Computed values

Calculations on the (10-2) facet of Mg2ZnSe6 (P21/c) with r2SCAN+rVV10 yield a γ_surf of 0.46 J/m².
With r2SCAN meta-GGA, we obtain for the (10-1) facet of Li10Au3Zn4GaAl2As10 (C2) a γ_surf of 0.54 J/m².
Calculations on the (213) facet of Ni3Ge (I4/mmm) (no spin) with r2SCAN meta-GGA yield a γ_surf of 1.93 J/m².
With r2SCAN+rVV10, we obtain for the (113) facet of BiSnSe2 (P4/mmm) a γ_surf of 0.21 J/m².
With r2SCAN meta-GGA, we obtain for the (103) facet of MgAs4 (P41212) a γ_surf of 0.66 J/m².
With r2SCAN meta-GGA, we obtain for the (331) facet of NaAu (Fm-3m) a γ_surf of 0.05 J/m².
With r2SCAN+rVV10, we obtain for the (110) facet of CsRbCdSnTe4 (I222) (remark: may be polar) a γ_surf of 0.66 J/m².
With r2SCAN meta-GGA, we obtain for the (310) facet of Nb3P (I-4) a γ_surf of 2.29 J/m².
With r2SCAN meta-GGA, we obtain for the (011) facet of BAs3O6 (P21) (remark: perhaps lowered by a distortion) a γ_surf of 0.31 J/m².
Calculations on the (11-21) facet of ReSi (P-6m2) with r2SCAN meta-GGA yield a γ_surf of 2.42 J/m².
With DFT-LDA, we obtain for the (110) surface of Sc8Co7Rh (Pm-3m) (no spin) a γ_surf of 2.04 J/m².
With r2SCAN+rVV10, we obtain for the (310) facet of Tl2MgSnTe4 (I-42m) a γ_surf of 0.32 J/m².
Calculations on the (110) facet of Bi2O3 (Iba2) with r2SCAN+rVV10 yield a γ_surf of 0.37 J/m².
With r2SCAN+rVV10, we obtain for the (0001) facet of Ga2AsTe (P-3m1) a γ_surf of 0.13 J/m².
Calculations on the (101) surface of Co3P (P4/nmm) with DFT (PBEsol) yield a γ_surf of 2.51 J/m².
With DFT (PBEsol), we obtain for the (170) facet of TaW2B (Cmcm) a γ_surf of 3.65 J/m².